crystal	system	theory	remark	reactive adsorption energy E<sub>ads</sub> vs. gas-phase adsorbate (more negative = stronger binding) [eV]
acetylacetone (enol) adsorbed on bare Si(100), with buckled dimers (p(2×2))	coverage 0.85 per nm², reacted: split into C5H7O (on Si) and OH (on Si), 1 C-O bond opened	RPBE-D3//r²SCAN+rVV10	the same calculation in r2SCAN+rVV10 missed its lab check; other products may be lower	-2.87
Hf(OMe)4 adsorbed on dried amorphous SiO2, with strained, exposed Si and 1.4 free OH per nm²	coverage 0.69 per nm², reacted: split into HfC3H9O3 (on O and Si) and CH3O (on Si), 1 Hf-O bond opened	RPBE-D3//r²SCAN+rVV10	the same calculation in r2SCAN+rVV10 missed its lab check; one small patch, and a learned potential made the glass; counts from the monomer, though the vapour can be largely dimers; the surface is metastable, as it has a lower form; other products may be lower	-4.78